Simulation summary

r2SCAN+rVV10 gives GaMe3 adsorbed on bare Re(0001) (adsorbed without dissociation, 0.95/nm²) (remark: at best metastable, as a reacted form is lower in r2SCAN+rVV10) a shortest Ga-Re bond length between adsorbate and surface of 2.69 Å, a largest change in gallium-carbon bond length on adsorption of 0.056 Å and a largest change in carbon-hydrogen bond length on adsorption of 0.019 Å.